## amorphous indium gallium zinc oxide with an atomic ratio of In:Ga:Zn = 2:2:1, O atom (bonded to 2 In and 1 Zn at 2.06 to 2.13 Å), defect-free, quenched sample 3
r²SCAN with semicore states results
remark: such values missed their lab check; a learned potential made the glass
quadrupole coupling C_Q of ¹⁷O: 6.08 MHz

## amorphous InGaZnO4, O atom (bonded to 1 In and 3 Zn; 2.66 Å from the defect) at an O vacancy holding two H (charge +2; as one H on metal and a hydroxyl; the missing O was bonded to 1 Ga and 3 Zn; nearest metals Zn at 1.8 Å, Zn at 1.9 Å, Zn at 2.7 Å, Ga at 3.1 Å and In at 3.4 Å)
LAK on r²SCAN geometries results
remark: such values missed their lab check; a learned potential made the glass; the sign means little, as η is near 1
quadrupole coupling C_Q of ¹⁷O: 1.73 MHz

## amorphous In-Ga-Zn oxide (In:Ga:Zn = 3:1:1), O atom (bonded to 3 In and 1 Zn; 3.28 Å from the defect) at interstitial H (charge +1; as a hydroxyl; nearest metals In at 2.5 Å, Zn at 2.6 Å, In at 2.8 Å, In at 2.8 Å and Zn at 2.8 Å)
DFT-r2SCAN results
remark: such values missed their lab check; a learned potential made the glass; includes a lasting rearrangement of the glass
quadrupole coupling C_Q of ¹⁷O: 1.87 MHz
field-gradient asymmetry η: 0.43

## amorphous indium gallium zinc oxide with an atomic ratio of In:Ga:Zn = 2:1:2, O atom (bonded to 1 In, 1 Ga and 2 Zn; 3.93 Å from the defect) at an O vacancy holding one H (charge -1; as H on metal; the missing O was bonded to 3 In and 1 Ga; nearest metals Ga at 1.6 Å, In at 2.2 Å, In at 2.4 Å, In at 2.5 Å and Ga at 3.4 Å)
LAK on r²SCAN geometries results
remark: such values missed their lab check; a learned potential made the glass; it may ionize in a larger cell; metals trap two of the electrons, and in HSE06 such forms are almost never as stable as charge +1; includes a lasting rearrangement of the glass
quadrupole coupling C_Q of ¹⁷O: 2.32 MHz

## amorphous indium gallium zinc oxide with an atomic ratio of In:Ga:Zn = 4:2:3, O atom (bonded to 2 In and 2 Zn at 1.90 to 2.48 Å), defect-free, quenched sample 6
DFT-r2SCAN results
remark: such values missed their lab check; a learned potential made the glass
quadrupole coupling C_Q of ¹⁷O: 2.27 MHz
field-gradient asymmetry η: 0.30

## indium zinc oxide (amorphous, 1 In per 1 Zn), O atom (bonded to 1 In and 3 Zn; 3.67 Å from the defect) at interstitial H (charge -1; as H on metal; nearest metals Zn at 1.7 Å, Zn at 1.8 Å, In at 2.2 Å, Zn at 3.3 Å and Zn at 3.3 Å)
LAK on r²SCAN geometries results
remark: such values missed their lab check; a learned potential made the glass; usually not the lowest form at this charge; includes a lasting rearrangement of the glass
quadrupole coupling C_Q of ¹⁷O: -2.04 MHz

## indium zinc oxide (amorphous, 1 In per 2 Zn), O atom (bonded to 1 In and 3 Zn; 3.74 Å from the defect) at an O vacancy holding one H (charge +1; as H on metal; the missing O was bonded to 1 In and 2 Zn; nearest metals Zn at 1.9 Å, In at 2.0 Å, Zn at 2.0 Å, In at 3.2 Å and Zn at 3.3 Å)
DFT-r2SCAN results
remark: such values missed their lab check; a learned potential made the glass
quadrupole coupling C_Q of ¹⁷O: -1.58 MHz
field-gradient asymmetry η: 0.54

## amorphous In-Ga-Zn oxide (In:Ga:Zn = 1:2:1), O atom (bonded to 2 Ga and 1 Zn; 3.53 Å from the defect) at an O vacancy holding one H (charge -1; as H on metal; the missing O was bonded to 1 In, 1 Ga and 1 Zn; nearest metals Ga at 1.7 Å, In at 2.1 Å, Zn at 2.5 Å, Ga at 2.9 Å and Ga at 3.1 Å)
LAK on r²SCAN geometries results
remark: such values missed their lab check; a learned potential made the glass; it may ionize in a larger cell; metals trap two of the electrons, and in HSE06 such forms are almost never as stable as charge +1
quadrupole coupling C_Q of ¹⁷O: 4.70 MHz